First-principles data

the aqueous cleavage of the Si-O bond of Si(OH)3-OCH3 (a cluster model of deposited SiO2) by HF2⁻, 3 further explicit waters, etchant at 1 mol/L, associative path by LC-ωPBE-D3(BJ)/SMD//B3LYP-D4 (remark: this method missed its lab check) -> Gibbs energy of the reactant complex relative to the separated reactants (25 °C) 11.4 kJ/mol, Gibbs energy of the first transition state relative to the separated reactants (Si-F forms and H transfer, 25 °C) 48.0 kJ/mol, Gibbs energy of the first intermediate relative to the separated reactants (adduct, 25 °C) 30.2 kJ/mol, Gibbs energy of the second transition state relative to the separated reactants (H transfer, 25 °C) 57.8 kJ/mol, Gibbs energy of the second intermediate relative to the separated reactants (adduct, 25 °C) 23.9 kJ/mol, Gibbs energy of the third transition state relative to the separated reactants (Si-O breaks, 25 °C) 27.3 kJ/mol